DFT results

LAK run on HfZrO4 (P-4m2), +1.2% biaxial strain in the (001) plane finished: calculated energy gap = 4.7 eV
SCAN run on hexagonal Co2Ge (P63/mmc) (remark: doubtful: it includes the strain energy of another functional's geometry) finished: heat of formation = 0.0 eV atom⁻¹